First-principles data

1. Zr6AgIn in Pm-3: phonons alone in r2SCAN, at 300 K electron MFP at room temperature from r²SCAN 4.0 nm
2. Hf3Cu4Ga4 in Immm: phonons alone in r2SCAN, at 300 K electron MFP at room temperature from r²SCAN 8.7 nm
3. Ni3B in Pnma: phonons alone in r2SCAN, at 300 K electron MFP at room temperature from r²SCAN 6.6 nm
4. Er6C3Te2 in P-3m1: phonons alone in r2SCAN, at 300 K electron MFP at room temperature from r²SCAN 6.5 nm
5. DyCd in Pm-3m: phonons alone in r2SCAN, at 300 K electron MFP at room temperature from r²SCAN 3.7 nm
6. Sr2Ni3Ge5 in Ibam: phonons alone in r2SCAN, at 300 K electron MFP at room temperature from r²SCAN 5.3 nm
7. SrHg2In2 in I4/mmm: phonons alone in r2SCAN, at 300 K electron MFP at room temperature from r²SCAN 7.3 nm
8. Ho4GeSi3 in Pmm2: phonons alone in r2SCAN, at 300 K electron MFP at room temperature from r²SCAN 7.8 nm
9. Sc5SbTe4 in R-3m: phonons alone in r2SCAN, at 300 K electron MFP at room temperature from r²SCAN 5.4 nm
10. Tm4Ir7Ge6 in Im-3m: phonons alone in r2SCAN, at 300 K electron MFP at room temperature from r²SCAN 7.9 nm
11. CaNd6Se8 in Fm-3m: phonons alone in r2SCAN, at 300 K electron MFP at room temperature from r²SCAN 7.4 nm
12. Sc5AsTe5 in C2/m: phonons alone in r2SCAN, at 300 K electron MFP at room temperature from r²SCAN 6.7 nm